Simulation summary

When TlYSSe (P-6m2, No. 187) (-2.4% [0001] uniaxial strain) is calculated with LC-ωPBE, the lowest optical-branch frequency at the BZ center (negative for an imaginary mode) is 36.02 cm-1.
When BaZrCu (P4/nmm) (on the lattice of BaZrPt) is calculated with optB88-vdW, the calculated band gap E_g is 0.00 eV.